With PBEsol, we obtain for orthorhombic Ag3Cu2AuIn2 (space group Pmm2, No. 25) (remark: doubtful) a mean nearest-neighbor separation of 2.761 Å, a b-axis length of 8.807 Å, a c of 5.169 Å and an avg. distance from Cu to its 10 NNs of 2.848 Å.
Calculations on neutral Ni on the Zn site in rhombohedral La2NiZnO6 (space group R-3, No. 148) (40-site supercell) with r2SCAN+rVV10 yield a calculated largest energy gap near the Fermi level of 0.274 eV and a calculated HOMO-LUMO energy gap ΔEHL of 0.000 eV.
With r2SCAN, we obtain for cubic Ba2TiSnO6 (space group Fm-3m, No. 225) a Voigt–Reuss–Hill shear modulus of 109.2 GPa, a modulus of elasticity (Hill average) of 270.6 GPa, an energy of mixing ΔE_mix (reference states: BaSnO3 and BaTiO3, both in space group Pm-3m) of -6.746 meV/atom, a ν (Hill average) of 0.238, a polycrystalline longitudinal sound velocity of 6.918 km s⁻¹ and an isotropic aggregate VS of 4.055 km s⁻¹.
Calculations on rhombohedral GaAl(10-10) surface (space group R-3m, No. 166) (film thickness 8.3 Å) with PBEsol yield a work function of 4.15 eV.
With PBE, we obtain for scheelite-type PbWO4(001) surface (film thickness 9.0 Å) a specific surface energy of 0.31 J/m^2.
With HSE06@PBE, we obtain for trigonal Li3Al2GaO6(10-10) surface (space group P31m, No. 157) (film thickness 9.3 Å) a CBM depth below vacuum of 3.53 eV.
With PBEsol+D3(BJ), we obtain for monoclinic Ga2PAs(001) surface (space group C2/m, No. 12) (film thickness 13.6 Å) a work function of 4.94 eV.
With r2SCAN, we obtain for trigonal AlCu2InO4(11-20) surface (space group P-3m1, No. 164) (film thickness 4.7 Å) an ionization potential of 4.49 eV.